Simulation summary

Ge3SnC4 (space group No. 6); PET-OMAD-S (machine-learned potential); E_form 0.83 eV per atom
Zr2MoAg (space group No. 123); SevenNet-l3i5 (machine-learned potential) (remark: doubtful: it relaxed to a cell whose proportions differ from the given one's by over 8%); E_form -0.11 eV per atom
Sn3Ge3N8 (space group No. 166); PET-MAD-S 1.6 (machine-learned potential); E_form 0.04 eV per atom
Zn3AlO4 (space group No. 121); SevenNet-0 (machine-learned potential); E_form -1.70 eV per atom
InBPSb (space group No. 160); SevenNet-0 (machine-learned potential) (remark: doubtful: it relaxed to a cell whose proportions differ from the given one's by over 8%); E_form 0.22 eV per atom
Rb2MgSiO4 (space group No. 121); r2SCAN; E_form -2.34 eV per atom
TiCu2Co2 (space group No. 139); PBEsol; E_form 0.05 eV per atom
ZnGeTe2 (space group No. 160); rev-vdW-DF2; E_form -0.19 eV per atom
TiNb3S8 (space group No. 12); r2SCAN+D3(BJ); E_form -1.34 eV per atom
MgGaAlSe2Te2 (space group No. 5); r2SCAN+rVV10; E_form -0.82 eV per atom
InAlBi2 (space group No. 59); r2SCAN; E_form 0.12 eV per atom
Rh5Ge3 (space group Cmmm); rev-vdW-DF2 (remark: doubtful: it includes the strain energy of another functional's geometry); E_form -0.41 eV per atom
CdIn4P4Se (space group R3m); rMS-RPBEl (remark: doubtful: it includes the strain energy of another functional's geometry); E_form -0.26 eV per atom
Ir7Cd (space group No. 225); SCAN; E_form 0.18 eV per atom
NbTa2Mo (space group No. 216); BLYP; E_form -0.06 eV per atom
Co2AuSi2 (space group No. 127); r2SCAN; E_form -0.19 eV per atom